{"compound": "HfZrSnGeO₈", "space_group": "Pm, #6", "system": "uniaxial strain ε = -1% along [001]", "method": "DFT-PBEsol", "harmonic mean of the directional hole effective masses [m₀]": 1.738, "elastic strain energy [meV atom⁻¹]": 0.558, "uniaxial tensile stress (negative in compression) [GPa]": -1.345}
{"compound": "In₂GaAlS₅O", "space_group": "Cm, #8", "method": "optB88-vdW", "harmonic mean of the directional hole effective masses [m₀]": 1.203}